Simulation summary

crystal & symmetry & case & method & remark & result \\
\hline
α-quartz SiO2 & P3221 & N on O's site next to interstitial F, charge 0 & r2SCAN & such values missed their lab check & initial-state O 1s binding-energy shift from the perfect crystal (one atom 2.6 Å from the defect's centre) 0.07 eV; initial-state O 1s binding-energy shift from the perfect crystal (mean over 2 atoms 2.7 Å from the defect's centre) 0.03 eV; initial-state O 1s binding-energy shift from the perfect crystal (mean over 2 atoms 3.1 Å from the defect's centre, the 3rd highest in value of 3 sorts there) -0.09 eV; initial-state O 1s binding-energy shift from the perfect crystal (one atom 3.1 Å from the defect's centre, the 2nd highest in value of 3 sorts there) -0.04 eV; initial-state O 1s binding-energy shift from the perfect crystal (one atom 3.1 Å from the defect's centre, the highest in value of 3 sorts there) 0.03 eV; initial-state O 1s binding-energy shift from the perfect crystal (one atom 3.2 Å from the defect's centre, the 3rd highest in value of 3 sorts there) -0.07 eV \\
ordered Hf0.5Zr0.5O2 & Pc & (N_O + C_O) complex, polar o-phase, Hf/Zr on alternating (001) planes, q = -1, at sites O (2 Hf at 2.12–2.24 Å, 2 Zr at 2.15–2.26 Å) and O (2 Zr at 2.04–2.16 Å, 1 Hf at 2.13 Å) & r2SCAN & such values missed their lab check & initial-state O 1s binding-energy shift from the perfect crystal (one atom 3.5 Å from the defect's centre) 0.02 eV; initial-state O 1s binding-energy shift from the perfect crystal (one atom 4.3 Å from the defect's centre) -0.33 eV \\
bixbyite diindium trioxide & - & point defect Zn_In, net charge -1, on the indium lattice site with 6 In–O bonds of 2.18 Å & r2SCAN & such values missed their lab check & initial-state O 1s binding-energy shift from the perfect crystal (mean over 6 atoms 2.2 Å from the defect's centre) -0.66 eV \\
bixbyite yttrium sesquioxide & - & (V_O + N_O) complex, charge state +1 & r2SCAN & such values missed their lab check & initial-state O 1s binding-energy shift from the perfect crystal (one atom 3.3 Å from the defect's centre) 0.53 eV; initial-state O 1s binding-energy shift from the perfect crystal (one atom 3.4 Å from the defect's centre) 0.55 eV; initial-state O 1s binding-energy shift from the perfect crystal (one atom 3.6 Å from the defect's centre, the lower in value of 2 sorts there) 0.11 eV; initial-state O 1s binding-energy shift from the perfect crystal (one atom 3.6 Å from the defect's centre, the higher in value of 2 sorts there) 0.40 eV; initial-state O 1s binding-energy shift from the perfect crystal (one atom 4.0 Å from the defect's centre) 0.60 eV; initial-state O 1s binding-energy shift from the perfect crystal (one atom 4.1 Å from the defect's centre) 0.50 eV \\
monoclinic HfO2 & P21/c & Sn on Hf's site next to interstitial O, charge +2 & r2SCAN & such values missed their lab check & initial-state O 1s binding-energy shift from the perfect crystal (one atom 4.6 Å from the defect's centre) 0.63 eV \\
indium gallium zinc oxide & P2/m & (H_i + N_O) complex, q = 0 defect on the O lattice site having 2 Ga at d = 1.90 Å and 2 Zn at d = 1.99–2.34 Å, Ga/Zn row-ordered model & r2SCAN & such values missed their lab check & initial-state O 1s binding-energy shift from the perfect crystal (one atom 2.4 Å from the defect's centre) -0.08 eV; initial-state O 1s binding-energy shift from the perfect crystal (mean over 2 atoms 2.5 Å from the defect's centre) -0.14 eV; initial-state O 1s binding-energy shift from the perfect crystal (one atom 3.2 Å from the defect's centre) 0.01 eV; initial-state O 1s binding-energy shift from the perfect crystal (one atom 3.3 Å from the defect's centre) 0.02 eV; initial-state O 1s binding-energy shift from the perfect crystal (mean over 3 atoms 3.4 Å from the defect's centre, the lower in value of 2 sorts there) 0.00 eV; initial-state O 1s binding-energy shift from the perfect crystal (one atom 3.4 Å from the defect's centre, the higher in value of 2 sorts there) 0.05 eV \\
sinoite (disilicon dinitride oxide) & - & (P_Si + B_Si) complex, charge state 0 & r2SCAN & such values missed their lab check & initial-state O 1s binding-energy shift from the perfect crystal (one atom 0.6 Å from the defect's centre) -1.27 eV; initial-state N 1s binding-energy shift from the perfect crystal (mean over 2 atoms 2.4 Å from the defect's centre) -0.17 eV; initial-state N 1s binding-energy shift from the perfect crystal (one atom 2.6 Å from the defect's centre) -0.06 eV; initial-state N 1s binding-energy shift from the perfect crystal (one atom 2.8 Å from the defect's centre, the lower in value of 2 sorts there) 0.56 eV; initial-state N 1s binding-energy shift from the perfect crystal (one atom 2.8 Å from the defect's centre, the higher in value of 2 sorts there) 0.64 eV; initial-state Si 2p binding-energy shift from the perfect crystal (mean over 2 atoms 3.1 Å from the defect's centre) -0.08 eV \\
α-Al2O3 & R-3c & C on Al's site next to C on Al's site, charge +2 & r2SCAN & such values missed their lab check & initial-state O 1s binding-energy shift from the perfect crystal (mean over 2 atoms 4.4 Å from the defect's centre) 0.73 eV \\
red copper oxide & Pn-3m & point defect V_O, charge state 0 & r2SCAN & such values missed their lab check & initial-state O 1s binding-energy shift from the perfect crystal (mean over 4 atoms 3.4 Å from the defect's centre) -0.18 eV \\
monoclinic gallium sesquioxide & - & (V_Ga + Al_Ga) complex, defect charge -3, Ga site with CN = 4, host d(Ga–O) = 1.84–1.87 Å & r2SCAN & such values missed their lab check & initial-state O 1s binding-energy shift from the perfect crystal (mean over 2 atoms 1.9 Å from the defect's centre, the lower in value of 2 sorts there) -2.05 eV; initial-state O 1s binding-energy shift from the perfect crystal (mean over 4 atoms 1.9 Å from the defect's centre, the higher in value of 2 sorts there) -1.90 eV; initial-state O 1s binding-energy shift from the perfect crystal (mean over 2 atoms 3.8 Å from the defect's centre) -2.26 eV \\
zincite (zinc monoxide) & - & (Si_Zn + Mg_Zn) complex, charge state +2 & r2SCAN & such values missed their lab check & initial-state O 1s binding-energy shift from the perfect crystal (one atom 1.0 Å from the defect's centre) 1.65 eV; initial-state O 1s binding-energy shift from the perfect crystal (one atom 1.9 Å from the defect's centre) 1.70 eV; initial-state O 1s binding-energy shift from the perfect crystal (mean over 2 atoms 2.5 Å from the defect's centre) 0.52 eV; initial-state O 1s binding-energy shift from the perfect crystal (mean over 2 atoms 2.9 Å from the defect's centre) 1.69 eV; initial-state O 1s binding-energy shift from the perfect crystal (one atom 3.4 Å from the defect's centre) 0.45 eV \\
monoclinic ZrO2 & P21/c & interstitial O, charge +2 & r2SCAN & such values missed their lab check & initial-state O 1s binding-energy shift from the perfect crystal (one atom 0.0 Å from the defect's centre) 6.02 eV; initial-state O 1s binding-energy shift from the perfect crystal (one atom 1.5 Å from the defect's centre, the lower in value of 2 sorts there) 3.52 eV; initial-state O 1s binding-energy shift from the perfect crystal (one atom 1.5 Å from the defect's centre, the higher in value of 2 sorts there) 3.60 eV; initial-state O 1s binding-energy shift from the perfect crystal (one atom 2.4 Å from the defect's centre, the lower in value of 2 sorts there) 0.31 eV; initial-state O 1s binding-energy shift from the perfect crystal (one atom 2.4 Å from the defect's centre, the higher in value of 2 sorts there) 0.40 eV; initial-state O 1s binding-energy shift from the perfect crystal (one atom 2.7 Å from the defect's centre) 0.27 eV \\